Computed values

When Na4CuO3 (Immm) is calculated with r2SCAN+U, the density ρ is 2.68 g/cm³ and the ΔE vs. competing phases is 89 meV/atom.